DFT results

## fluorine diffusion along the Σ=13 (510)[001] symmetric tilt boundary of body-centred cubic Mo
r2SCAN results
remark: this method missed its lab check
energy of the substitutional F above the most stable state of F there: 0.04 eV
energy of the interstitial F above the most stable state of F there: 0.00 eV

## TiC (Fm3̄m), vanadium replacing Ti, chemical potentials bounded by the elemental phases or spontaneous vacancy formation, competing compounds not considered
RPBE on r2SCAN geometries results
remark: not checked against measurements
solution energy (Ti-rich, V from bulk V): -0.59 eV
solution energy (C-rich, V from bulk V): -1.09 eV

## NH₂-terminated α-cristobalite SiO₂(101) (4.9 NH₂/nm²), band of the rock of CH3 bonded to C (mixed with the rock of CH2 bonded to C and N; the 3rd highest in wavenumber of 3 such; 2 modes per cell) at the reacting site after the step N-H* + Hf(NEtMe)4 → N-Hf(NEtMe)3* + HNEtMe, cell covering 1.6 square nanometres
PBEsol results
remark: such values missed their lab check in r2SCAN+rVV10; one of several forms of this termination; the product may have lower forms
harmonic wavenumber (intensity-weighted mean): 762 cm-1

## Zn₂SnO₄ (P₄₁₂₂) with Zr at 3.1×10²¹ cm⁻³ on 12.5% of Zn sites, neutral dopants periodically arranged on sites of symmetry 1 with 4-fold oxygen coordination, undoped lattice constants from r2SCAN, SOC omitted
LAK on r2SCAN geometries results
remark: not checked against measurements; the host is distorted throughout the cell; another form is close in energy, and other methods may prefer it; one dopant per cell can't show mixed charge states
number of free carriers per dopant in the host's bands: 0.00

## amorphous In-Ga-Zn oxide (In:Ga:Zn = 1:1:2), O atom (bonded to 3 Zn; to 1 In and 3 Zn without the defect; 3.46 Å from the defect) at an O vacancy (charge +2; the missing O was bonded to 1 Ga and 3 Zn; nearest metals Zn at 2.2 Å, Zn at 2.3 Å, Zn at 2.3 Å, Ga at 2.7 Å and Zn at 3.2 Å)
LAK on r2SCAN geometries results
remark: such values missed their lab check; a learned potential made the glass
quadrupole coupling C_Q of ¹⁷O: 1.67 MHz

## a-GeSe₂, one H2 molecule
r2SCAN on r2SCAN+rVV10 geometries results
remark: not checked against measurements; a learned potential made the glass
barrier to permeation (highest point of the easiest path through the glass, relative to the free gas, median over 5 cells): 0.38 eV
barrier to diffusion (highest point of the easiest path through the glass, relative to the lowest site, median over 5 cells): 0.42 eV

## Ge(001) 2×1 surface without co-adsorbates, reaction PHC(CH3)3* → PC(CH3)3* + H* (decomposition of an adsorbed fragment; the group's H moves to a surface Ge atom that is bonded to its site, and its P atom bonds to a surface Ge atom that is bonded to its site) at neighbouring atoms of two dimers in one row (Ge-PHC(CH3)3 and Ge-H), cell cross-section 2.56 nm² parallel to the surface
r2SCAN+rVV10 results
length of the new H-Ge bond in the product: 1.55 Å
length of the new P-Ge bond in the product: 2.35 Å

## LiF (Fm3̄m), [100] tensile deformation with full transverse and shear relaxation
r2SCAN results
stiffness of the softest long-wavelength acoustic wave (at 5% tensile strain): 33.6 GPa
stiffness of the softest long-wavelength acoustic wave (at 7.5% tensile strain): 27.1 GPa